First-principles data

a Pca2_1 Hf<sub>0.5</sub>Zr<sub>0.5</sub>O<sub>2</sub> (101) slab in vacuum (8 cation layers) (polar axis: c, ordering: alternate Hf/Zr planes, surface substitution: O → NH, count on each face: 3 per 37 Å² cell) was studied in LDA on r2SCAN+rVV10 geometries (remark: not checked against measurements; includes the effect of the field from its faces' net charge; the bare film is only metastable; it may have no barrier to the lower form; only metastable), where its reaction energy ΔE per replacement of O with NH on the pristine film, consuming NH<sub>3</sub> and releasing H<sub>2</sub>O (negative if favourable) equals 0.904 eV.

Within LDA on r2SCAN+rVV10 geometries, a free-standing (101) film of 8 cation layers cut from polar orthorhombic (Pca21) ZrO2 (polar axis c, 1×2 cell, with 1 × (OH⁻ added on the positive face and H⁺ added on the negative face) per 74 Å² cell) (remark: not checked against measurements; includes the effect of the field from its faces' net charge; the bare film is only metastable) is found to have a H<sub>2</sub>O adsorption energy per pair of charges placed on the faces, relative to the clean slab (negative if exothermic) of -3.692 eV.

Within r2SCAN+rVV10, an unsupported 6-cation-layer HfO<sub>2</sub> (100) slab cleaved from the antipolar Pbca phase (indexing cell 10.0 Å × 5.2 Å × 5.0 Å, H<sub>2</sub>O uptake of 4 per 26 Å² per side) (remark: this method missed its lab check; the bare film is only metastable) is found to have a total-energy change on adsorption per H<sub>2</sub>O added to the pristine slab (negative if stabilizing) of -1.383 eV.